PBE predicts that HfZrTi2O8 (I-4m2) has a unit cell dimension a of 6.829 Å and a length of lattice vector c of 6.417 Å.

PBE+D3(BJ) predicts that ZrMoS4 (R3m) (remark: doubtful) has a density of states within about 0.4 eV of the Fermi energy of 0.203 states/eV per atom.

AM05 gives AlIn3P2As2 (Fmm2) (remark: doubtful: it includes the strain energy of another functional's geometry) a ΔHf of -0.3 eV per atom.

PBE predicts that a two-dimensional crystal of CdMnBr2Cl2 has a net spin moment of 0.8 μ_B/atom.

PBE gives Al4Ga2PAs2Sb3 (Pm) an average electron effective mass of 0.07 m₀.

revPBE predicts that N substituting for O (4-fold site) in BaPbO3 (Imma) (8.33% N) (remark: doubtful: the moment doesn't fit the electron count, so bands are partly filled on this k-mesh) has a cell spin magnetic moment of 1.201 μ_B and a largest local spin magnetic moment μ_spin of 0.379 μ_B.

PBEsol predicts that Ga2AlInO6 (R3) has a volume of 10 Å³ per atom.

r²SCAN predicts that Sn4S6TeSe (Cm) has an average electron effective mass of 0.36 m₀.

PBE predicts that Ni3Fe (Pmmn) has a calculated E_gap of 0.0 eV.

HSE06@PBE predicts that the (100) surface of SiGe (C2/c) (9.6 Å film, hydrogen-capped) has a VBM depth below vacuum of 5.0 eV.

PBE+D3(BJ) gives a sheet of VSn4S10 (C2/m) (1 layer) a largest local spin magnetic moment μ_spin of 0.901 μ_B.

PBEsol gives a (110) thin film of KCl (thickness ~8 Å, Na replacing the outermost K atoms) a VBM depth below vacuum of 6.0 eV.

r²SCAN predicts that Sb_S in Hg2STe (R3m) (1 out of 7) has a density of states within about 0.4 eV of the Fermi energy of 0.245 states/eV per atom.

vdW-DF-C09 gives the (001) surface of LaYO3 (C2/m) (5.7 Å film) a calculated E_gap of 3.7 eV.

optB86b-vdW gives neutral Vac_C (next to 6 Ti) in ZrTi2C3 (P-3m1) (24 atoms per supercell) a density of states within about 0.4 eV of the Fermi energy of 0.256 states/eV per atom.

HSE06@PBE gives a sheet of BiInSe3 (R3m) (2 layers) (remark: doubtful) a VBM depth below vacuum of 5.6 eV.